Simulation summary

We ran r2SCAN with HSE06 band edges on Mo on As's site in AgZnAsO4 (I-4) (in equilibrium with the phases into which the crystal would decompose) (remark: further charges may be stable) and found that its defect formation energy with E_F halfway between the VBM and CBM is 0.41 eV.
When samarium at the terbium position in LiTbSe2 (No. 166) (Δμ at the growth limit of lowest defect ΔH_f) is calculated with r2SCAN with HSE06 band edges, the defect formation energy with E_F halfway between the VBM and CBM is 0.04 eV.